ordered Hg0.8Zn0.2Se0.2Te0.8 in No. 82, neutral tellurium vacancy, 30-atom host supercell, chemical potentials taken from the elemental phases
functional: DFT-r2SCAN
energy of formation: 1.46 eV

AsH4NaO5 in No. 11, nitrogen-on-oxygen substitution (next to 1 As and 3 H), with 10% nitrogen
functional: DFT-r2SCAN
calculated largest Eg near the Fermi energy: 2.215 eV
calculated ε(lowest unoccupied) − ε(highest occupied): 1.183 eV

LiNbO3-type O3TiZn, rhenium-on-zinc substitution, 1-in-8 replacement
functional: DFT-r2SCAN
energy of substitution: 3.20 eV

4Hb-S2Ta, palladium-on-tantalum substitution (site 1 of 2), 1-in-12 replacement
functional: r2SCAN-L
DOS within ~0.4 eV of EF: 0.518 states/eV per atom

SnTi2 in No. 139
functional: DFT-r2SCAN
DOS within ~0.2 eV of EF: 1.077 states/eV per atom
avg. Fermi velocity vF: 1.862 10⁵ m/s

P2PdS6 in No. 5
functional: v2-sregTM
average electron effective mass: 0.73 m_e

CoGeTi in No. 186, (10-10) slab, t_film = 10.3 Å
functional: DFT-HSE06
DOS within ~0.2 eV of EF: 0.563 states/eV per atom

BP2Ru3Sc3 in No. 189, (10-10) slab, t_film = 22.6 Å
functional: DFT-PBEsol
surface energy γ: 2.28 J/m²

Fe8MnPt3 in No. 10, silver-on-platinum substitution (next to 11 Fe and 1 Mn), 1-in-6 replacement
functional: DFT-HSE06
remark: not the ground state; doubtful: it includes the strain energy of another functional's geometry
energy of substitution: 1.78 eV

alpha-O5V2, copper-on-vanadium substitution, 1-in-8 replacement
functional: DFT-PBEsol
energy of substitution: 10.15 eV

Ru4Ti3Zn in No. 166, (11-20) slab, t_film = 4.3 Å
functional: DFT-r2SCAN
surface energy γ: 2.50 J/m²

ReS3SeW in No. 8, atomically thin sheet, 2-layer stack
functional: DFT (LDA)
remark: doubtful
work function φ: 4.22 eV

Ca2HgSn in No. 225, (110) slab, t_film = 13.3 Å
functional: DFT-r2SCAN
work function φ: 3.33 eV

Au6Ba2MgSi in No. 166, (11-20) slab, t_film = 10.1 Å
functional: HISS
remark: doubtful: it includes the strain energy of another functional's geometry
surface energy γ: 0.64 J/m²

Au6CuIn2 in No. 136, (100) slab, t_film = 8.8 Å
functional: AM05
work function φ: 4.28 eV

CsF3Sn in No. 62, (010) slab, t_film = 4.5 Å
functional: DFT-PBEsol
surface energy γ: 0.11 J/m²